Simulation summary

amorphous SiO2 with 4.1 OH/nm², reaction O-H* + ZrCl4 → O-ZrCl3* + HCl, cell footprint 1.45 nm², gas pressure set to 10 Pa
functional: transition-state theory on r2SCAN+rVV10
remark: not checked against measurements; one patch of a glass that a learned potential made; the slab has a lower form
Arrhenius desorption energy E_des of the gaseous product, T = 250 °C: 0.42 eV
log10 of the pre-exponential factor for product desorption in s⁻¹ at 250 °C: 15.6
log10(k_des/s⁻¹) of the gaseous product at 250 °C: 11.6